bare InP(110) following chlorine adsorption, 2.7 × 10¹⁴ cm⁻² Cl added (1.47 nm² cell) was studied in r2SCAN+rVV10 (remark: a rebuilt layer, which a real surface needn't reach), where its mean Bader charge (added Cl bonded to 2 In) equals -0.63 e and its mean Cl-In bond length (added Cl bonded to 2 In) equals 2.560 Å.

Within r2SCAN, an O atom (bonded to 1 In and 3 Zn; to 1 In and 2 Zn without the defect; 2.71 Å from the defect) at interstitial H (charge +1; as a hydroxyl; nearest metals Zn at 2.2 Å, Zn at 2.4 Å, Zn at 2.6 Å, Zn at 2.7 Å and In at 2.8 Å) in a-In-Zn-O (cation ratio In:Zn = 1:5) (remark: such values missed their lab check; a learned potential made the glass) is found to have a quadrupole coupling C_Q of ¹⁷O of 2.44 MHz and a field-gradient asymmetry η of 0.56.

Within DD-PBE0 on HSE06 geometries, Cd on Si's site in alpha-quartz SiO2 (space group P3221) (charge -1, spin 1/2, about C1 symmetry, nucleus: O with 1 Si at 1.57 Å and 1 Cd at 2.05 Å, 2.97 Å from the atom with the most spin) (remark: the sign means little, as η is near 1) is found to have a quadrupole coupling eQVzz/h of ¹⁷O of 3.13 MHz.

A pair of hydrogen and oxygen interstitials in Mo (space group Im-3m, no. 229) (108-site supercell, 2.54 Å apart, sharing no host neighbours, H beside 4 Mo, O beside 4 Mo) was studied in r2SCAN (remark: not checked against measurements), where its binding energy (positive if they attract) equals 0.148 eV.

the reaction Hf(N(CH3)2)3* → Hf(N(CH3)2)2* + N(CH3)2* on Hf/N-terminated HfN(100) was studied in harmonic transition-state theory on optB88-vdW//rev-vdW-DF2 (remark: the same calculation in rev-vdW-DF2 missed its lab check on barriers), where its log10 of the forward rate constant in s⁻¹ (200 °C) equals 2.2, its log10 of the forward rate constant in s⁻¹ (300 °C) equals 4.2, its log10 of the forward rate constant in s⁻¹ (400 °C) equals 5.5 and its log10 of the backward rate constant in s⁻¹ (300 °C, per site at unit coverages) equals 3.6.

A substitutional Zn impurity at the Ga site adjacent to a substitutional Li impurity at the Ga site (Zn_{Ga}–Li_{Ga}) in β-Ga2O3 (space group C2/m, no. 12) (charge 0, spin 1/2, on the Ga site with 4 O at a mean 1.84 Å and the Ga site with 4 O at a mean 1.84 Å, about C1 symmetry, nucleus: Ga with 6 O at 1.96 to 2.09 Å, 3.28 Å from the atom with the most spin) was studied in PBEsol on HSE06 geometries, where its net spin on the atom (in its Voronoi cell) equals -0.001 electrons.

An O atom (bonded to 4 Zn; to 3 Zn without the defect; 3.29 Å from the defect) at an O vacancy with one H 3.9 Å away (charge -1; as H on metal; the missing O was bonded to 4 Zn; the metals nearest to the vacant site are Zn at 1.6 Å, Zn at 1.8 Å, Zn at 1.9 Å, Zn at 2.1 Å and Zn at 2.9 Å) in amorphous Ga-Zn oxide (Ga:Zn = 1:2) was studied in r2SCAN (remark: not checked against measurements; a learned potential made the glass; it may ionize in a larger cell; metals trap two of the electrons, and in HSE06 such forms are almost never as stable as charge +1; without the cell's charged background, about 0.2 eV higher per unit of positive charge; with the core hole its sign may differ), where its initial-state O 1s binding-energy shift (relative to its element's mean in the defect-free film) equals -0.28 eV and its initial-state O 1s binding-energy shift (relative to the same atom without the defect) equals 0.50 eV.

SiCl2F2* → SiCl2F* + F* on Ru/Si-terminated CsCl-type RuSi(110) with 12.3 F/nm² preadsorbed (0.97 nm² cell) was studied in harmonic transition-state theory on r2SCAN+rVV10//rev-vdW-DF2 (remark: the same calculation in rev-vdW-DF2 missed its lab check on clean surfaces' barriers; the layer has a lower arrangement that the search missed; the surface itself rearranges; counts from the reactant's rearranged layer; may include a further rebuilding of the surface; only an estimate, as no saddle converged), where its log10 of the reaction probability per collision from the gas (300 °C, if the layer doesn't block it) equals -20.1.

A substitutional N impurity at the O site adjacent to a substitutional Ga impurity at the Al site (N_{O}–Ga_{Al}) in alpha-Al2O3 (space group R-3c, no. 167) (charge +2, spin 1/2, about C1 symmetry, nucleus: N with 1 O at 1.44 Å and 3 Al at 1.96 to 2.10 Å, part of the defect and with the most spin) was studied in PBEsol on HSE06 geometries, where its isotropic ¹⁴N hyperfine coupling a equals 21.3 MHz, its axial ¹⁴N hyperfine coupling b (A∥ = a + 2b) equals 33.9 MHz, its quadrupole coupling eQVzz/h of ¹⁴N equals -6.95 MHz and its net spin on the atom (in its Voronoi cell) equals 0.632 electrons.

the reaction Al(iPr-amd)(CH3)* → Al(CH3)* + iPr-amd* on Al/Cu-terminated η2-CuAl(001) (axes b < c < a) (iPr-amd: N,N'-diisopropylacetamidinate) was studied in optB88-vdW//rev-vdW-DF2 (remark: the same calculation in rev-vdW-DF2 missed its lab check; the barrier may be far too high, as the path may not begin at the reactant's lowest pose), where its activation barrier from the adsorbed reactant equals 1.40 eV.

Within ωB97M-V//ωB97X-D3(BJ), the gas-phase dissociation CoCp(CO)(NCMe)⁺ → Co(CO)(NCMe) + Cp⁺ (NCMe: acetonitrile) (remark: not checked against measurements; the double hybrid and the other functionals disagree) is found to have a dissociation energy at 0 K of 5.52 eV.

A substitutional Sc impurity at the Hf site adjacent to a substitutional N impurity at the O site (Sc_{Hf}–N_{O}) in monoclinic HfO2 (charge +1, spin 1/2, on the O site with 3 Hf at a mean 2.08 Å, about C1 symmetry, nucleus: Hf with 7 O at 2.03 to 2.25 Å, 3.09 Å from the atom with the most spin) was studied in HSE06 (remark: the isotropic part lacks core polarization), where its principal ¹⁷⁷Hf hyperfine value (smallest in size) equals 23.2 MHz, its principal ¹⁷⁷Hf hyperfine value (middle in size) equals 23.6 MHz and its principal ¹⁷⁷Hf hyperfine value (largest in size) equals 30.8 MHz.

An In atom (neighbours O at 2.09, 2.13, 2.20, 2.25, 2.27 and 2.32 Å; nearest metal Zn at 2.95 Å) in amorphous In-Zn oxide (In:Zn = 1:2) (defect-free, quenched sample 5) was studied in HSE06 ΔSCF on r2SCAN geometries (remark: not checked against measurements; a learned potential made the glass), where its core-level In 3d binding-energy shift (relative to its element's mean in the defect-free film) equals -0.20 eV.

Within TASK, N_O with added H near the a-Al2O3/a-InGa3Zn2O8 interface (6.3 Å into the amorphous InGa3Zn2O8 from interface 1) (remark: one site in one model; shallow levels aren't counted; the passivant doesn't stay bonded at the defect; includes a wider rearrangement of the stack; a more oxidized form may be more stable) is found to have a stable charge with the Fermi level at the VBM of amorphous InGa3Zn2O8 of 6 e and a stable charge with the Fermi level at the CBM of amorphous InGa3Zn2O8 of 0.00 e.

The removal of one surface atom as H2O(g) on initially bare Cu2O(111), after adsorbing 4.8 HCl per nm² (1.24 nm² cell) was studied in rev-vdW-DF2//r2SCAN+rVV10 (remark: not checked against measurements; a rebuilt layer, which a real surface needn't reach; an upper bound), where its removal energy (at the easiest site found, with any ligands taken from the surface) equals 0.79 eV.

Within r2SCAN+rVV10, one F atom on free-standing monolayer h-BN with a six-atom hole (one ring) (at the transition state for passing through) (remark: the top is no saddle, but the path's highest minimum) is found to have a distance from the sheet's mid-plane of 0.12 Å, a Bader charge of F of -0.82 e, a magnetic moment in the PAW sphere of F of 0.05 μB, a shortest distance from the guest F to the sheet's B of 1.34 Å, a largest displacement of an atom of the sheet of 0.32 Å and a deformation energy of the sheet of 0.95 eV.

A surface Zr atom (bonded to 6 O, and to I of the adsorbate; 1.4 Å below the adsorbate-free surface's top heavy atom; one of 4 alike) beside intact adsorbed HfI4 on clean m-ZrO2(-111) (coverage 0.75 per nm²) was studied in PBEsol ΔSCF on r2SCAN+rVV10 geometries (remark: its lab check passed, but had no case like this; its calibration, in a metal, may not carry over; less sure for a transition metal in a compound), where its core-level Zr 3d5/2 binding energy (from the vacuum level of the adsorbate-free surface, calibrated to one measured line) equals 186.20 eV.

Within r2SCAN+rVV10//rev-vdW-DF2, RuCp2 adsorbed on Ru(10-15) precovered with 8.9 NH per nm² (1.69 nm² cell) (remark: the same calculation in rev-vdW-DF2 missed its lab check on clean surfaces; an adsorbed state may be short-lived; it binds differently on the clean surface) is found to have a change in adsorption energy from the clean surface (positive if weaker) of 2.74 eV.

Co/Si-terminated CoSi2(110) with adsorbed SiCl3CH3 was studied in detailed balance with unit sticking on rev-vdW-DF2 (remark: this method missed its lab check on binding energies), where its log10 of the desorption rate constant in s⁻¹ (200 °C) equals 11.7, its log10 of the desorption rate constant in s⁻¹ (300 °C) equals 12.4 and its log10 of the desorption rate constant in s⁻¹ (400 °C) equals 12.8.

the third transition state in the aqueous cleavage of the Ge-Ge bond of Ge(GeH3)(OH)2-GeH3 (a cluster model of germanium) by F⁻ (4 further explicit waters, etchant at 1 mol/L, associative path; at this point: H transfer) was studied in ωB97M-V/SMD//B3LYP-D4, where its intrinsic atomic orbital charge on the central Ge equals 1.35 e and its intrinsic atomic orbital charge on the leaving Ge equals -0.10 e.

C on As's site at the B core of the 30° Shockley partial in BAs (space group F-43m) (Burgers vector 1/6⟨112⟩, line along ⟨110⟩, glide plane (111), core structure: glide set, with its core atoms paired along the line, one defect per 13.5 Å of line) was studied in HSE06 on r2SCAN geometries (remark: the same calculation in r2SCAN missed its lab check in Si; includes the potential of a charged line, which depends on the cell), where its binding energy to the dislocation (positive if they attract, charge -1) equals 0.41 eV.

the reaction cyclo[C(O)CHCHCHCHCH]* → cyclo[CCHCHCHCHCH]* + O* on Rh(100) was studied in harmonic transition-state theory on RPBE//rev-vdW-DF2, where its log10 of the forward rate constant in s⁻¹ (200 °C) equals -3.3, its log10 of the forward rate constant in s⁻¹ (300 °C) equals -0.5, its log10 of the forward rate constant in s⁻¹ (400 °C) equals 1.5 and its log10 of the backward rate constant in s⁻¹ (300 °C, per site at unit coverages) equals 4.6.

Within transition-state theory on ωB97M-V//r2SCAN+rVV10, the ligand transfer F* + SiCl(CH3)3 → Cl* + SiF(CH3)3, which hands Cl to a top Si atom (originally bonded to 3 N and 1 F) on F/NH-terminated β-Si3N4(0001) (6.0 F/nm², 6.0 NH/nm²) (1.50 nm² cell) (remark: r2SCAN+rVV10 missed its lab check on barriers) is found to have a log10 of the rate of crossing the barrier in s⁻¹ (from the gas at 1 Torr, per free site, 150 °C) of -24.0, a log10 of the rate of crossing the barrier in s⁻¹ (from the gas at 1 Torr, per free site, 250 °C) of -19.5, a log10 of the rate of crossing the barrier in s⁻¹ (from the gas at 1 Torr, per free site, 350 °C) of -16.4, a log10 of the rate constant of crossing the barrier in s⁻¹ (from the adsorbed state, 150 °C) of -17.7, a log10 of the rate constant of crossing the barrier in s⁻¹ (from the adsorbed state, 250 °C) of -12.2 and a log10 of the rate constant of crossing the barrier in s⁻¹ (from the adsorbed state, 350 °C) of -8.5.

The etch step *Mo + *NH2 + HF(g) → *Mo-F + NH3(g) (HF turning NH2 into NH3; once the site has reacted with 2 HF) on adsorbate-free β-Mo2N(001) (1.44 nm² cell) was studied in r2SCAN+rVV10 (remark: r2SCAN+rVV10's magnetism here may be an artefact; the surface is metastable, as it has a lower form), where its Bader charge of the reacting N atom at the transition state equals -1.31 e, its Bader charge of the reacting F atom at the transition state equals -0.76 e and its Bader charge of the reacting H atom at the transition state equals 0.66 e.